Calculated properties

compound, symmetry, case, functional, remark, result
amorphous Ga-Zn oxide (Ga:Zn = 1:1), -, "O atom (bonded to 2 Ga and 1 Zn; 3.76 Å from the defect) at interstitial H (charge +1; as a hydroxyl; nearest metals Ga at 2.4 Å, Ga at 2.5 Å, Zn at 2.8 Å, Zn at 2.8 Å and Ga at 3.0 Å)", DFT-r2SCAN, "not checked against measurements; a learned potential made the glass; without the cell's charged background, about 0.2 eV higher per unit of positive charge; with the core hole its sign may differ", "ΔEB(O 1s, initial state) with respect to the pristine-film O average 0.37 eV; initial-state O 1s core-level binding energy shift relative to the same atom in the defect-free structure 0.18 eV"
reaction Si2H6* → 2 SiH3* on Si-terminated tetragonal WSi2(112) precovered with 14.5 Si per nm², -, cell cross-section 1.24 nm^2, harmonic transition-state theory on optB88-vdW//rev-vdW-DF2, the same calculation in rev-vdW-DF2 missed its lab check on clean surfaces' barriers; the surface itself rearranges; the layer rearranges into a lower form than its reference; the search may have missed a lower arrangement of the layer, "log10 of the reverse rate coefficient in s⁻¹ per surface site at 300 °C, for unit coverages of the reacting species -16.9"
β-Si3N4(0001) with 6.0 NH2 and 6.0 NH per nm², -, "reaction N-SiH2(NMe2)* + NH3 → N-SiH2(NH2)* + HNMe2 (co-reactant's ligand exchange; following N-H* + SiH2(NMe2)2 → N-SiH2(NMe2)* + HNMe2; the grafted Si is bonded to one NH of the surface), 1.50 nm² cell", transition-state theory on r2SCAN+rVV10, this method missed its lab check on barriers, "log10 reaction rate (s⁻¹ per free site, from the gas, 1 Torr, 100 °C) -12.6; log10 reaction rate (s⁻¹ per free site, from the gas, 1 Torr, 200 °C) -9.5; log10 reaction rate (s⁻¹ per free site, from the gas, 1 Torr, 300 °C) -7.4; log10 reaction rate (s⁻¹ per free site, from the gas, 1 Torr, 400 °C) -5.9; log10(kf/s⁻¹) at 100 °C starting from the adsorbed pre-reaction complex -8.0; log10(kf/s⁻¹) at 200 °C starting from the adsorbed pre-reaction complex -4.2"
the reaction Rh(C2H4)2(Cp)* → Rh(cyclo[CCHCHCHCH])(C2H4)2* + H* on Rh(211) precovered with 11.2 H per nm², -, 1.78 nm² cell, rev-vdW-DF2, "this method missed its lab check on clean surfaces' barriers; an adsorbate's ring lies on the surface, and has nearly left its metal; an adsorbed state may be short-lived", energy barrier for the surface reaction from the adsorbed initial state 0.70 eV
amorphous HfO2/amorphous In2O3 heterostructure, -, Hf atom (bonded to 6 O at 2.00 to 2.20 Å; 3.0 Å from the defect's centre; 0.5 Å into the amorphous HfO2 from the interface) at an O vacancy with added N (charge +5; 0.4 Å into the amorphous In2O3 from the interface) in a stack, DFT-HSE06, one small model of the interface; includes a wider rearrangement of the stack; an unsure alignment; atoms move off their sites; the passivant doesn't stay bonded at the defect; a lower structure may be missing, ground-state IAO charge of Hf 1.58 e
polar orthorhombic HfO2, Pca21, "O–Ti complex (O_i–Ti_Hf), charge +1, spin 1/2, about C1 symmetry, nucleus: O with 1 Ti at 2.04 Å and 2 Hf at 2.04 to 2.17 Å, 2.43 Å from the atom with the most spin", DD-PBE0 on HSE06 geometries, "this charge is never the stable one; the electron may be partly the host's own; the sign means little, as η is near 1", ¹⁷O quadrupole coupling constant -1.74 MHz
an O vacancy near the interface of amorphous Al2O3 on monolayer WSe2, -, "4.8 Å into the amorphous Al2O3 from interface 1, at a site bonded to 3 Al", HSE06+D3(BJ), one site in one model; includes a wider rearrangement of the stack; a lower structure may be missing; this method missed its lab check; includes rebonding, "1D configuration coordinate offset ΔQ, charge states +2/0 18.5 amu^½ Å"
rutile TiO2, P42/mnm, "Mg–Mg complex (MgTi–MgTi), charge -1, spin 1/2, about C1 symmetry, nucleus: O with 3 Ti at 1.91 to 2.05 Å, 2.94 Å from the atom with the most spin", DD-PBE0 on HSE06 geometries, this charge is never the stable one, isotropic ¹⁷O HFCC -3.52 MHz; anisotropic ¹⁷O hyperfine coupling constant b (A∥ = a + 2b) -5.47 MHz; ¹⁷O quadrupole coupling constant 1.78 MHz; local spin population from Voronoi analysis 0.031 electrons
Ru(0001) with no preadsorbed species, -, "gain peak (mostly the C-H stretch of CH3 bonded to N; the 3rd highest in wavenumber of 4 such) in the infrared difference spectrum (after less before, reacting groups only, field normal to the surface, 20 cm-1 line width) of the step Ta(NMe2)5 → Ta(NMe2)4* + NMe2*, supercell cross-section 1.0 nm²", r2SCAN+rVV10, not checked against measurements; the product may have lower forms, "IR intensity gain per cell, expressed as a single line of equal peak height 34 km/mol"
amorphous SiO2 with one OH group per six Si atoms (Si36O75H6 model), -, one Cl2 molecule, r2SCAN on r2SCAN+rVV10 geometries, "not checked against measurements; the glass is a bond-switching model; in some cells a lower path may be missing, or counted from a lower form of the glass", "median activation energy of permeability for 5 model cells (peak of the lowest-barrier path across the glass, gas-phase reference) 1.68 eV; median migration energy Em of 5 model cells (deepest site to the peak of the lowest-barrier path across the glass) 1.89 eV"
hexagonal La2O3, -, "Ni substitutional on La (NiLa), charge -1, spin 1, about C3v symmetry, nucleus: O with 1 Ni at 2.00 Å and 3 La at 2.33 Å, 2.0 Å from the atom with the most spin", DFT-HSE06, -, spin-up minus spin-down p occupation in the atom's PAW sphere 0.054 electrons
(101) face of alpha-cristobalite SiO2 carrying 4.9 hydroxyls per square nanometre as single silanols, -, "O atom (in C3H11AlNO3; bonded to O and Al; accepting an H bond from O) of the adsorbed product of the step O-AlH2(NMe3)* + O3 → O-AlH(NMe3)(OOOH)* (earlier: AlH3(NMe3) binds at O-H and loses H as H2), adsorbed at an areal density of 0.61/nm²", r2SCAN ΔSCF on r2SCAN+rVV10 geometries, not checked against measurements; the product may have lower forms, initial-state (IS) contribution to the O 1s core-electron binding energy (CEBE) shift from O bound to another O atom in gaseous O3 -1.26 eV